gaseous CH2FCF3, name: 1,1,1,2-tetrafluoroethane
functional: PBE0-D3(BJ)//ωB97X-D3(BJ)
IE_v: 13.09 eV
adiabatic ionization energy: 11.77 eV